[DFT-PBEsol] hexagonal ZnTe (P6_3mc), +2.4% shear deformation between [11-20] and [0001]: energy relative to the unstrained structure = 0.979 meV per atom, shearing stress (τ) = 0.463 GPa
[rigid-ion Morse (force field)] wurtzite ZnO (P6_3mc), (10-10) biaxial strain, ε = -2.4%: energy relative to the unstrained structure = 6.308 meV per atom, mean in-plane stress σ∥ (positive = tensile) = -3.532 GPa